Computed values

- HfSiO4 (I41/amd), Pt on Hf's site: r²SCAN d_NN(Pt–O) at q = +1 1.99 Å, displacement of Pt from the lattice site in charge state +1 0.43 Å, d_NN(Pt–O) at q = 0 1.99 Å, displacement of Pt from the lattice site in charge state 0 0.45 Å, d_NN(Pt–O) at q = -1 2.04 Å, displacement of Pt from the lattice site in charge state -1 0.36 Å
- ordered PbZr0.5Ti0.5O3 (R3m), Pt interstitial (Pt(i)): r²SCAN d_NN(Pt–O) at q = +5 1.96 Å, d_NN(Pt–O) at q = +4 2.02 Å, d_NN(Pt–O) at q = +3 2.04 Å, d_NN(Pt–O) at q = +2 2.04 Å
- tetragonal lead titanium oxide (P4mm), Pt replacing Pb (Pt(Pb)): DD-RSH-CAM d_NN(Pt–O) at q = +4 1.89 Å, displacement of Pt from the lattice site in charge state +4 1.18 Å, d_NN(Pt–O) at q = +1 1.90 Å, displacement of Pt from the lattice site in charge state +1 1.28 Å, d_NN(Pt–O) at q = 0 1.99 Å, displacement of Pt from the lattice site in charge state 0 1.44 Å
- tetragonal perovskite barium titanium oxide, Pt replacing Ti (Pt(Ti)): HSE (remark: the perfect host is probably unstable at 0 K; this charge state isn't settled) d_NN(Pt–O) at q = 0 1.99 Å, displacement of Pt from the lattice site in charge state 0 0.17 Å, d_NN(Pt–O) at q = -2 2.03 Å, displacement of Pt from the lattice site in charge state -2 0.13 Å
- B-Nb2O5 (C2/c), interstitial Pt: DD-RSH-CAM (remark: this charge state isn't settled) d_NN(Pt–O) at q = +6 1.92 Å, d_NN(Pt–O) at q = +5 1.92 Å, d_NN(Pt–O) at q = +4 1.94 Å, d_NN(Pt–O) at q = +2 1.99 Å